tetragonal molybdic oxide (P4/nmm, No. 129) | r²SCAN (remark: doubtful: two programs disagree under PBEsol) | C33: 95.70 GPa | Poisson's ratio (Voigt–Reuss–Hill average): 0.227 | polycrystalline P-wave velocity: 7.137 km s⁻¹